{"compound": "O vacancy near the interface of orthorhombic HfO2(100) on amorphous Al2O3", "system": "depth 2.8 Å in o-HfO2 (from interface 2), 4-fold Hf-coordinated site", "method": "hybrid DFT (HSE06)", "remark": "one site in one model", "net magnetic moment (spin only) in charge state -2 [μ_B]": 0.00, "shortest Hf-Hf distance across the vacancy in charge state -2 [Å]": 3.00}
{"compound": "near-interface H interstitial at Al2O3 on Al0.25Ga0.75N(0001)", "system": "5.0 Å into the Al0.25Ga0.75N from interface 2, the N face, (000-1), of Al0.25Ga0.75N against Al2O3, bonded to 1 N at charge +1, bonded to 1 Al + 2 Ga at charge -1", "method": "hybrid DFT (HSE06)", "remark": "one site in one model", "net magnetic moment (spin only) in charge state 0 [μ_B]": 1, "atomic charge of H in the intrinsic atomic orbital basis, charge state 0 [e]": 0.04, "maximum Hirshfeld spin moment on a single atom (H), charge state 0 [μ_B]": 0.35}
{"compound": "O vacancy near the interface of Hf0.5Zr0.5O2/SiO2 on the (001) surface of Si", "system": "4.6 Å into the amorphous Hf0.5Zr0.5O2 from interface 2, the first interface of SiO2 with Hf0.5Zr0.5O2, at a site bonded to 2 Hf + 1 Zr", "method": "hybrid DFT (HSE06)", "remark": "one site in one model", "net magnetic moment (spin only) in charge state +1 [μ_B]": 1, "shortest Hf-Hf distance across the vacancy in charge state +1 [Å]": 3.81, "maximum Hirshfeld spin moment on a single atom (Zr), charge state +1 [μ_B]": 0.45}
{"compound": "Ga substituting for As near the interface of HfO2 on GaAs(110)", "system": "1.1 Å into the GaAs from interface 1, the upper (110) face of GaAs against HfO2, site bonded to 3 Ga + 1 Hf", "method": "hybrid DFT (HSE06)", "remark": "one site in one model", "net magnetic moment (spin only) in charge state -1 [μ_B]": 1, "distance from the Ga atom to its nearest bonded neighbour, Ga, charge state -1 [Å]": 2.410, "atomic charge of Ga in the intrinsic atomic orbital basis, charge state -1 [e]": -0.43, "maximum Hirshfeld spin moment on a single atom (Ga), charge state -1 [μ_B]": 0.40}
{"compound": "Ga substituting for As near the interface of Al2O3 with the cation-terminated In0.5Ga0.5As(001) surface", "system": "in In0.5Ga0.5As, 0.7 Å from Al2O3/In0.5Ga0.5As interface 2, lower cation-terminated In0.5Ga0.5As(001) face, site coordinated by 2 Ga and 2 In", "method": "hybrid DFT (HSE06)", "remark": "one site in one model; its depth differs with its charge", "net magnetic moment (spin only) in charge state -2 [μ_B]": 0.00, "distance from the Ga atom to its nearest bonded neighbour, Ga, charge state -2 [Å]": 2.417, "atomic charge of Ga in the intrinsic atomic orbital basis, charge state -2 [e]": -0.47}
{"compound": "O vacancy with 2 N in place of 2 O beside it near the interface of amorphous SiO2 on β-Ga2O3(-201)", "system": "depth 1.0 Å in β-Ga2O3 (from interface 1)", "method": "hybrid DFT (HSE06)", "remark": "one site in one model", "net magnetic moment (spin only) in charge state +2 [μ_B]": 0.00}
{"compound": "interstitial H near the interface of SiO2 on Si(110)", "system": "1.3 Å into the amorphous SiO2 from interface 1, bonded to 2 Si at charge +1, bonded to 1 Si at charge -1", "method": "hybrid DFT (HSE06)", "remark": "one site in one model; its depth differs with its charge", "net magnetic moment (spin only) in charge state +1 [μ_B]": 0.00, "H–Si bond length, the shortest bond of the H atom, in charge state +1 [Å]": 1.616, "atomic charge of H in the intrinsic atomic orbital basis, charge state +1 [e]": -0.15}
{"compound": "carbon interstitial near the heterointerface of an amorphous Al2O3 film on amorphous InGaZn4O7", "system": "1.3 Å into the amorphous Al2O3 from interface 2, bonded to 2 O + 1 Zn at charge +2, bonded to 1 Al + 1 In + 2 O at charge 0", "method": "hybrid DFT (HSE06)", "remark": "one site in one model; its depth differs with its charge", "net magnetic moment (spin only) in charge state +2 [μ_B]": 0.00, "C–O bond length, the shortest bond of the C atom, in charge state +2 [Å]": 1.270, "atomic charge of C in the intrinsic atomic orbital basis, charge state +2 [e]": 0.11}
{"compound": "C vacancy near the nitrided SiO2/4H-SiC interfaces on both polar faces", "system": "1.3 Å into the 4H-SiC from interface 1, the Si face, (0001), of 4H-SiC against nitrided SiO2, at a site bonded to 4 Si", "method": "hybrid DFT (HSE06)", "remark": "one site in one model", "net magnetic moment (spin only) in charge state -1 [μ_B]": 1, "shortest Si-Si distance across the vacancy in charge state -1 [Å]": 2.41, "maximum Hirshfeld spin moment on a single atom (Si), charge state -1 [μ_B]": 0.24}
{"compound": "an S vacancy with added 2 H near the interface of amorphous HfO2 on monolayer MoS2", "system": "1.5 Å into the monolayer MoS2 from interface 1", "method": "HSE06+D3(BJ)", "remark": "one site in one model; the passivant doesn't stay bonded at the defect; its depth differs with its charge", "net magnetic moment (spin only) in charge state +3 [μ_B]": 1, "maximum Hirshfeld spin moment on a single atom (Mo), charge state +3 [μ_B]": 0.25}
{"compound": "V_O+NH defect near the interface of a-Al2O3 on β-Ga2O3(-201)", "system": "depth 1.1 Å in β-Ga2O3 (from interface 1)", "method": "hybrid DFT (HSE06)", "remark": "one site in one model; the passivant doesn't stay bonded at the defect", "net magnetic moment (spin only) in charge state +1 [μ_B]": 1, "maximum Hirshfeld spin moment on a single atom (N), charge state +1 [μ_B]": 0.78}
{"compound": "missing O atom near the interface of amorphous Y2O3 with amorphous SiO2", "system": "distance to interface 1 = 4.3 Å, in a-Y2O3, Y coordination number 3", "method": "hybrid DFT (HSE06)", "remark": "one site in one model", "net magnetic moment (spin only) in charge state +1 [μ_B]": 1, "shortest Y-Y distance across the vacancy in charge state +1 [Å]": 3.60, "maximum Hirshfeld spin moment on a single atom (Y), charge state +1 [μ_B]": 0.23}